Computed values

crystal, space group, method, result
HfZr2Rh6Ga3, Immm, AM05, electronic density of states near the Fermi level (within about 0.4 eV) 0.319 states/eV per atom
Mg3W2N6, I4/mmm, OFR2, electronic density of states near the Fermi level (within about 0.4 eV) 0.075 states/eV per atom
La3Y3MgIn2Al3, Imm2, optB88-vdW, electronic density of states near the Fermi level (within about 0.4 eV) 0.640 states/eV per atom
Mn6FeCoNi4, I4/mmm, AM05, electronic density of states near the Fermi level (within about 0.4 eV) 0.984 states/eV per atom; degree of spin polarisation around E_F 11.63 %; largest on-site spin moment 3.336 μ_B